Computed values

Crystal  Space group  Theory  Remark  Formation enthalpy [eV per atom]  lab value
Ga2PSb  P3m1  PET-OMAD-S (machine-learned potential)  -  -0.19  -
TiNb2CN2  P-6m2  DFT (PBE)  -  -0.93  -
W2Ge3  I4/mmm  DFT (PBEsol)  -  0.14  -
SnCu2  I4/mmm  PET-MAD-S 1.6 (machine-learned potential)  -  0.13  -
TaIrCo2  P4/mmm  DFT (PBE)  -  -0.39  -
Sc2Ge  P63/mmc  PET-OMAD-S (machine-learned potential)  -  -0.68  -
Zr2CN  R-3m  DFT (PBE)  doubtful: it includes the strain energy of another functional's geometry  -1.38  -
TiSiC2  P-4m2  DFT (PBEsol)  -  -0.02  -
Na2HgS2  I4/mmm  DFT (r2SCAN)  doubtful  -0.91  -
TaWMoN3  P3m1  DFT (PBEsol)  -  -0.69  -
silver monoiodide  Fm-3m  DFT (PBE)  -  -0.28  AgI (phase not stated): formation enthalpy = -62.38 kJ/mol (298 K)
Ba2MgWSe6  Fm-3m  DFT (PBEsol)  -  -1.03  -
ZrNb3C4  Pm-3m  DFT-LDA  -  -0.74  -
cubic zirconium(III) nitride  -  PBEsol+SOC  doubtful: it includes the strain energy of another functional's geometry  -1.97  formation enthalpy = -365.3 kJ/mol, or -1.8928 eV/atom (298.15 K)
pyrite-type iron ditelluride  -  TPSS  doubtful: it includes the strain energy of another functional's geometry  -0.13  FeTe2 (ε, Pnnm): formation enthalpy = -17.3 kcal/mol, or -0.25 eV/atom (298 K)
Hf2Ni  I4/mcm  DFT (PBEsol)  -  -0.35  -